Calculated properties

r2SCAN predicts that silicon on the lanthanum site next to nitrogen on the oxygen site in A-lanthanum sesquioxide (charge +3, at a 4-fold site of O, C1 symmetry, local vibrational mode: the 2nd highest of 5) (remark: its lab check passed, but had no case like this) has an isotope shift of the harmonic wavenumber (³⁰Si in place of ²⁸Si at the defect's Si) of -14.6 cm-1.